dielectric-dependent range-separated hybrid r²SCAN run on a vacancy of Se beside a vacancy of Se in the same plane in free-standing monolayer GaSe (remark: such values missed their lab check) finished: (0/1-) charge transition level above the VBM = 2.07 eV, (0/1-) charge transition level below the CBM = 1.67 eV, position of the 0/-1 defect transition level relative to E_vac = -4.72 eV, (1-/2-) charge transition level above the VBM = 3.00 eV, (1-/2-) charge transition level below the CBM = 0.74 eV, position of the -1/-2 defect transition level relative to E_vac = -3.79 eV